## NaCuScCl5 (C2/c)
r2SCAN results
electron mass (at 4° from c): 1.1 m_e
electron mass (at 4° from the normal to the bc plane): 2.5 m_e
electron mass (along b): 3.5 m_e

## rhombohedral Sn2BiSb2 (R-3m)
r2SCAN+rVV10 results
states at the Fermi level per eV per atom of its element (Sn 5s): 0.063
states at the Fermi level per eV per atom of its element (Sn 5p): 0.44
states at the Fermi level per eV per atom of its element (Bi 6s): 0.017
states at the Fermi level per eV per atom of its element (Bi 6p): 0.61
states at the Fermi level per eV per atom of its element (Sb 5s): 0.063
states at the Fermi level per eV per atom of its element (Sb 5p): 0.23